{"compound": "AlB2-type TaB2", "space_group": "P6/mmm", "system": "+2.4% uniaxial strain along [11-20]", "method": "MS2", "DOS within ~0.2 eV of EF [states/eV per atom]": 0.328, "⟨vF⟩ [10⁵ m/s]": 8.841, "strain energy per atom [meV/atom]": 8.603, "uniaxial tensile stress (negative in compression) [GPa]": 12.10}
{"compound": "BeNa2GeS4", "space_group": "I-4", "method": "PET-OMat-S (machine-learned potential)", "remark": "without LO-TO splitting", "ω_max(Γ) [cm⁻¹]": 520}
{"compound": "AgZn5", "space_group": "No. 65", "system": "(001) in-plane biaxial strain of -1.2%", "method": "r²SCAN", "DOS within ~0.2 eV of EF [states/eV per atom]": 0.282, "half-trace of the in-plane stress tensor (compression negative) [GPa]": -1.774}
{"compound": "SrCaPd2Cd4Si2", "space_group": "C2", "method": "PET-OMAD-S (machine-learned potential)", "heat of formation [eV per atom]": -0.40}
{"compound": "Zr2Ni3Si4", "space_group": "P-3m1", "method": "MACE-MPA-0 (machine-learned potential)", "remark": "without LO-TO splitting", "ω_max(Γ) [cm⁻¹]": 334}
{"compound": "Fe2MnNi", "space_group": "No. 225", "method": "GGA-PBEsol", "c12 [GPa]": 175.5, "c44 [GPa]": 139.3, "largest local magnetic moment (spin contribution) [Bohr magnetons]": 2.329, "ν (Hill average)": 0.382}
{"compound": "PtAuO2", "space_group": "P2/m", "method": "r²SCAN", "volume [Å^3/atom]": 14.1}
{"compound": "Y2Ga2Se", "space_group": "R-3m", "system": "-1.5% biaxial strain in the (0001) plane", "method": "r²SCAN", "DOS within ~0.2 eV of EF [states/eV per atom]": 0.208, "strain energy per atom [meV/atom]": 6.130, "half-trace of the in-plane stress tensor (compression negative) [GPa]": -2.911}
{"compound": "VZrS2Se2", "space_group": "No. 164", "method": "LDA", "magnetization M [Bohr magnetons per atom]": 0.15}
{"compound": "ZrV3", "space_group": "No. 129", "method": "AM05", "DOS within ~0.2 eV of EF [states/eV per atom]": 1.462}
{"compound": "Zr4NiPtGe2Si2", "space_group": "No. 8", "method": "PET-OMat-S (machine-learned potential)", "heat of formation [eV per atom]": -0.93}
{"compound": "NaLaTl2I6", "space_group": "No. 146", "method": "HSE", "heat of formation [eV per atom]": -1.34}
{"compound": "MgCoAu2B", "space_group": "No. 123", "method": "r²SCAN", "density [g/cc]": 10.96, "mean nearest-neighbour distance [Å]": 2.240, "a [Å]": 4.332, "c [Å]": 3.939, "⟨d⟩ from the Au site to its 2 NNs [Å]": 2.166}
{"compound": "SrLaPt2P2", "space_group": "No. 164", "system": "(0001) in-plane biaxial strain of +1%", "method": "MS-PBEl", "calculated band gap [eV]": 0.00}
{"compound": "TlUF6", "space_group": "R-3", "method": "GGA-PBEsol", "volume [Å^3/atom]": 17.3}
{"compound": "ScGa2Al2", "space_group": "No. 139", "method": "HSE", "calculated band gap [eV]": 0.00}
{"compound": "Ba2CoZnSe6", "space_group": "Fm-3m", "method": "MACE-MPA-0 (machine-learned potential)", "heat of formation [eV per atom]": -0.80}
{"compound": "Cs3TiF6", "space_group": "No. 139", "method": "LDA", "largest local magnetic moment (spin contribution) [Bohr magnetons]": 0.778}
{"compound": "C18H19F2FeN6O3S2", "space_group": "No. 9", "method": "rVV10", "remark": "doubtful: the run may have ended in a false, metastable or unconverged electronic or spin state", "arithmetic mean of the Voigt and Reuss shear moduli [GPa]": 6.11, "E_VRH [GPa]": 16.42, "largest local magnetic moment (spin contribution) [Bohr magnetons]": 3.632}
{"compound": "ZrSe2", "system": "atomically thin sheet", "method": "HSE", "electron affinity (EA) [eV]": 4.90}
{"compound": "Co3Ni2Cu", "space_group": "No. 156", "method": "PET-OMat-S (machine-learned potential)", "wavenumber of the lowest-lying optical phonon at the Brillouin zone centre (negative if imaginary) [cm⁻¹]": 68.03}
{"compound": "K2SiAsP", "space_group": "No. 46", "system": "-2.4% strain along [001], no Poisson relaxation", "method": "HSE", "calculated band gap [eV]": 1.89}
{"compound": "InMoIr2", "space_group": "No. 123", "system": "with the lattice vectors of MgMoIr2", "method": "GGA-PBEsol", "DOS within ~0.2 eV of EF [states/eV per atom]": 0.443, "⟨vF⟩ [10⁵ m/s]": 6.594}
{"compound": "Ni2CuIn", "space_group": "Pmmn", "method": "r²SCAN", "calculated band gap [eV]": 0.00}